Calculated properties

HSE gives Sn2Ge5Se3Te4 (Cm) a calculated lowest direct bandgap of 0.259 eV.